Computed values

amorphous InGaZnO_x (In/Ga/Zn molar ratio 4/2/3), O atom (neighbours Ga at 1.81 Å (which has 3 O), In at 2.05 Å (6 O), In at 2.11 Å (5 O); 2.64 Å from the defect) at an O vacancy (charge +1; the missing O was bonded to 1 In, 1 Ga and 1 Zn; nearest metals Ga at 1.7 Å, Zn at 1.9 Å, In at 2.1 Å, In at 3.2 Å and Ga at 3.3 Å) | HSE06 on r2SCAN geometries (remark: a learned potential made the glass; this form is never the stable one in HSE06) | s-channel spin population in the atom's projector augmented-wave sphere: 0.005 electrons | np↑ − np↓ within the atomic PAW sphere: 0.069 electrons
a-InGaZnO₄ (low density, 5.53 g/cc), O atom (neighbours Ga at 1.88 Å (which has 3 O), Ga at 1.89 Å (4 O), In at 2.20 Å (5 O); 2.45 Å from the defect) at an O vacancy (charge +1; the missing O was bonded to 2 In and 2 Ga; nearest metals Ga at 1.9 Å, In at 2.1 Å, Ga at 2.5 Å, In at 2.6 Å and Ga at 3.4 Å) | HSE06 on r2SCAN geometries (remark: a learned potential made the glass; this form is never the stable one in HSE06) | s-channel spin population in the atom's projector augmented-wave sphere: 0.005 electrons | np↑ − np↓ within the atomic PAW sphere: 0.044 electrons
amorphous InGaZnO_x (In/Ga/Zn molar ratio 1/3/6), Zn atom (neighbours O at 1.93, 2.07 and 2.17 Å; H at 1.59 Å; nearest metal Ga at 2.72 Å; 1.59 Å from the defect) at an O vacancy holding one H (charge 0; as H on metal; the missing O was bonded to 1 Ga and 2 Zn; nearest metals Ga at 1.7 Å, Zn at 1.8 Å, Zn at 2.2 Å, Zn at 2.6 Å and Ga at 3.2 Å) | LAK on r2SCAN geometries (remark: a learned potential made the glass; this form is never the stable one in HSE06) | s-channel spin population in the atom's projector augmented-wave sphere: -0.008 electrons | np↑ − np↓ within the atomic PAW sphere: 0.016 electrons | on-site d spin population (PAW sphere): 0.030 electrons
gallium zinc oxide (amorphous, 1 Ga per 1 Zn), Ga atom (neighbours O at 1.85, 1.86, 1.87 and 1.88 Å; nearest metal Zn at 3.00 Å; 4.25 Å from the defect) at an O vacancy (charge +1; the missing O was bonded to 2 Ga and 2 Zn; nearest metals Ga at 1.7 Å, Zn at 2.0 Å, Ga at 2.5 Å, Zn at 2.7 Å and Zn at 2.9 Å) | DFT-r2SCAN (remark: a learned potential made the glass; this form is never the stable one in HSE06) | s-channel spin population in the atom's projector augmented-wave sphere: 0.006 electrons | np↑ − np↓ within the atomic PAW sphere: 0.006 electrons | on-site d spin population (PAW sphere): 0.001 electrons
amorphous InGaZnO_x (In/Ga/Zn molar ratio 1/1/2), Zn atom (neighbours O at 2.04, 2.09, 2.11, 2.12 and 2.17 Å; H at 1.75 Å; nearest metal In at 3.00 Å; 1.75 Å from the defect) at interstitial H (charge 0; as H on metal; nearest metals Zn at 1.7 Å, Zn at 2.3 Å, In at 2.7 Å, Ga at 2.7 Å and Zn at 3.0 Å) | DFT-r2SCAN (remark: a learned potential made the glass; this form is never the stable one in HSE06) | s-channel spin population in the atom's projector augmented-wave sphere: -0.007 electrons | np↑ − np↓ within the atomic PAW sphere: 0.009 electrons | on-site d spin population (PAW sphere): 0.062 electrons
amorphous In-Ga-Zn oxide (In:Ga:Zn = 1:4:1), Zn atom (neighbours O at 1.98, 2.02, 2.07, 2.09 and 2.26 Å; nearest metal Zn at 2.87 Å; 4.93 Å from the defect) at an O vacancy (charge +1; the missing O was bonded to 1 In and 2 Ga; nearest metals In at 1.4 Å, Ga at 1.8 Å, Ga at 3.2 Å, Ga at 3.3 Å and Ga at 3.4 Å) | DFT-r2SCAN (remark: a learned potential made the glass; this form is never the stable one in HSE06) | s-channel spin population in the atom's projector augmented-wave sphere: 0.003 electrons | np↑ − np↓ within the atomic PAW sphere: 0.003 electrons | on-site d spin population (PAW sphere): 0.002 electrons
indium gallium oxide (amorphous, 1 In per 1 Ga), O atom (neighbours Ga at 1.83 Å (which has 3 O), In at 2.14 Å (5 O), In at 2.21 Å (6 O); 2.89 Å from the defect) at an O vacancy (charge +1; the missing O was bonded to 3 Ga; nearest metals Ga at 1.9 Å, Ga at 2.1 Å, Ga at 2.3 Å, Ga at 3.3 Å and In at 3.4 Å) | LAK on r2SCAN geometries (remark: a learned potential made the glass; the structure isn't a minimum in HSE06; it may ionize in a larger cell; this form is never the stable one in HSE06) | s-channel spin population in the atom's projector augmented-wave sphere: 0.005 electrons | np↑ − np↓ within the atomic PAW sphere: 0.043 electrons
amorphous InGaZnO_x (In/Ga/Zn molar ratio 1/3/2), Ga atom (neighbours O at 1.86, 1.86 and 1.88 Å; nearest metal Zn at 3.05 Å; 1.71 Å from the defect) with the most spin in its sphere at an O vacancy (charge +1; the missing O was bonded to 1 In, 1 Ga and 1 Zn; nearest metals Ga at 1.7 Å, Zn at 2.0 Å, In at 2.5 Å, Ga at 3.1 Å and In at 3.4 Å) | HSE06 on r2SCAN geometries (remark: a learned potential made the glass; this form is never the stable one in HSE06) | s-channel spin population in the atom's projector augmented-wave sphere: 0.081 electrons | np↑ − np↓ within the atomic PAW sphere: 0.092 electrons | on-site d spin population (PAW sphere): 0.015 electrons
amorphous InGaZnO_x (In/Ga/Zn molar ratio 1/2/1), O atom (neighbours Ga at 1.85 Å (which has 4 O), Zn at 1.93 Å (4 O), Zn at 1.98 Å (5 O); 2.59 Å from the defect) at interstitial H (charge 0; as H on metal; nearest metals Zn at 1.7 Å, Ga at 2.3 Å, Ga at 2.6 Å, Ga at 2.9 Å and Ga at 3.0 Å) | HSE06 on r2SCAN geometries (remark: a learned potential made the glass; this form is never the stable one in HSE06) | s-channel spin population in the atom's projector augmented-wave sphere: 0.003 electrons | np↑ − np↓ within the atomic PAW sphere: 0.075 electrons
gallium zinc oxide (amorphous, 5 Ga per 1 Zn), Ga atom (neighbours O at 1.81, 1.84, 1.85 and 1.86 Å; nearest metal Ga at 2.82 Å; 2.36 Å from the defect) at an O vacancy holding two H (charge +1; as two H on metals; the missing O was bonded to 2 Ga and 2 Zn; nearest metals Ga at 2.0 Å, Zn at 2.0 Å, Zn at 2.3 Å, Ga at 2.4 Å and Ga at 3.3 Å) | DFT-r2SCAN (remark: a learned potential made the glass; this form is never the stable one in HSE06) | s-channel spin population in the atom's projector augmented-wave sphere: -0.001 electrons | np↑ − np↓ within the atomic PAW sphere: -0.001 electrons | on-site d spin population (PAW sphere): 0.002 electrons
amorphous In-Ga-Zn oxide (In:Ga:Zn = 5:1:3), In atom (neighbours O at 2.05, 2.13, 2.20, 2.21 and 2.37 Å; H at 2.20 Å; nearest metal In at 3.09 Å; 2.2 Å from the defect) at interstitial H (charge 0; as H on metal; nearest metals Zn at 1.7 Å, In at 2.2 Å, Zn at 2.6 Å, Ga at 3.0 Å and Ga at 3.2 Å) | LAK on r2SCAN geometries (remark: a learned potential made the glass; the structure isn't a minimum in HSE06; this form is never the stable one in HSE06) | s-channel spin population in the atom's projector augmented-wave sphere: -0.004 electrons | np↑ − np↓ within the atomic PAW sphere: 0.002 electrons | on-site d spin population (PAW sphere): 0.007 electrons
gallium zinc oxide (amorphous, 1 Ga per 5 Zn), O atom (neighbours Zn at 1.94 Å (which has 3 O), Zn at 2.01 Å (5 O), Zn at 2.01 Å (4 O), Zn at 2.06 Å (4 O); 2.79 Å from the defect) at an O vacancy (charge +1; the missing O was bonded to 4 Zn; nearest metals Zn at 1.8 Å, Zn at 1.9 Å, Zn at 2.4 Å, Zn at 3.0 Å and Zn at 3.1 Å) | HSE06 on r2SCAN geometries (remark: a learned potential made the glass; this form is never the stable one in HSE06) | s-channel spin population in the atom's projector augmented-wave sphere: 0.005 electrons | np↑ − np↓ within the atomic PAW sphere: 0.043 electrons
amorphous In-Ga oxide (In:Ga = 1:5), Ga atom (neighbours O at 1.84, 1.84, 1.85 and 1.90 Å; nearest metal Ga at 3.17 Å; 4.08 Å from the defect) at an O vacancy (charge +1; the missing O was bonded to 3 Ga; nearest metals Ga at 1.6 Å, Ga at 1.8 Å, Ga at 2.1 Å, Ga at 3.2 Å and Ga at 3.9 Å) | DFT-r2SCAN (remark: a learned potential made the glass; this form is never the stable one in HSE06) | s-channel spin population in the atom's projector augmented-wave sphere: 0.004 electrons | np↑ − np↓ within the atomic PAW sphere: 0.005 electrons | on-site d spin population (PAW sphere): 0.001 electrons
amorphous In-Ga-Zn oxide (In:Ga:Zn = 3:1:1), In atom (neighbours O at 2.07, 2.07, 2.08, 2.24 and 2.37 Å; nearest metal Zn at 3.10 Å; 3.65 Å from the defect) at an O vacancy (charge +1; the missing O was bonded to 2 In and 1 Zn; nearest metals In at 1.5 Å, In at 2.5 Å, Zn at 2.7 Å, Ga at 3.2 Å and In at 3.5 Å) | HSE06 on r2SCAN geometries (remark: a learned potential made the glass; this form is never the stable one in HSE06) | s-channel spin population in the atom's projector augmented-wave sphere: 0.003 electrons | np↑ − np↓ within the atomic PAW sphere: 0.002 electrons | on-site d spin population (PAW sphere): 0.000 electrons
amorphous InGaZnO_x (In/Ga/Zn molar ratio 2/1/3), In atom (neighbours O at 2.06, 2.06, 2.12, 2.19 and 2.34 Å; nearest metal Ga at 2.93 Å; 2.27 Å from the defect) at an O vacancy (charge +1; the missing O was bonded to 2 In, 1 Ga and 1 Zn; nearest metals Ga at 1.8 Å, In at 2.3 Å, In at 2.4 Å, Zn at 2.5 Å and Ga at 3.2 Å) | LAK on r2SCAN geometries (remark: a learned potential made the glass; it may ionize in a larger cell; this form is never the stable one in HSE06) | s-channel spin population in the atom's projector augmented-wave sphere: 0.010 electrons | np↑ − np↓ within the atomic PAW sphere: 0.008 electrons | on-site d spin population (PAW sphere): 0.006 electrons
amorphous In-Zn oxide (In:Zn = 1:2), In atom (neighbours O at 2.06, 2.09, 2.10, 2.10 and 2.32 Å; nearest metal Zn at 2.85 Å; 2.62 Å from the defect) at interstitial H (charge 0; as H on metal; nearest metals Zn at 2.2 Å, In at 2.5 Å, In at 2.6 Å, In at 2.9 Å and Zn at 3.0 Å) | HSE06 on r2SCAN geometries (remark: a learned potential made the glass; the structure isn't a minimum in HSE06; this form is never the stable one in HSE06) | s-channel spin population in the atom's projector augmented-wave sphere: -0.003 electrons | np↑ − np↓ within the atomic PAW sphere: -0.003 electrons | on-site d spin population (PAW sphere): 0.001 electrons
amorphous InGaZnO_x (In/Ga/Zn molar ratio 2/1/2), In atom (neighbours O at 2.03, 2.13, 2.17 and 2.35 Å; nearest metal In at 3.00 Å; 2.27 Å from the defect) with the most spin in its sphere at an O vacancy (charge +1; the missing O was bonded to 2 In and 2 Zn; nearest metals In at 2.3 Å, In at 2.3 Å, Zn at 2.7 Å, Zn at 3.1 Å and In at 3.7 Å) | HSE06 on r2SCAN geometries (remark: a learned potential made the glass; it may ionize in a larger cell; this form is never the stable one in HSE06) | s-channel spin population in the atom's projector augmented-wave sphere: 0.150 electrons | np↑ − np↓ within the atomic PAW sphere: 0.064 electrons | on-site d spin population (PAW sphere): 0.000 electrons
amorphous InGaZnO_x (In/Ga/Zn molar ratio 2/3/1), In atom (neighbours O at 2.11, 2.12, 2.16, 2.16 and 2.21 Å; nearest metal Ga at 3.02 Å; 2.36 Å from the defect) at an O vacancy holding two H (charge +1; as H2; the missing O was bonded to 1 In, 2 Ga and 1 Zn; nearest metals Ga at 2.1 Å, Ga at 2.3 Å, In at 2.4 Å, Zn at 2.8 Å and Ga at 3.4 Å) | LAK on r2SCAN geometries (remark: a learned potential made the glass; this form is never the stable one in HSE06) | s-channel spin population in the atom's projector augmented-wave sphere: 0.014 electrons | np↑ − np↓ within the atomic PAW sphere: 0.014 electrons | on-site d spin population (PAW sphere): 0.007 electrons
amorphous InGaZnO_x (In/Ga/Zn molar ratio 3/1/2), O atom (neighbours Zn at 2.01 Å (which has 4 O), Zn at 2.04 Å (4 O), In at 2.12 Å (5 O), In at 2.26 Å (6 O); H at 2.17 Å; 2.17 Å from the defect) at interstitial H (charge 0; as H on metal; nearest metals Zn at 1.8 Å, In at 2.3 Å, In at 2.8 Å, Zn at 3.0 Å and Ga at 3.1 Å) | LAK on r2SCAN geometries (remark: a learned potential made the glass; the structure isn't a minimum in HSE06; this form is never the stable one in HSE06) | s-channel spin population in the atom's projector augmented-wave sphere: 0.008 electrons | np↑ − np↓ within the atomic PAW sphere: 0.160 electrons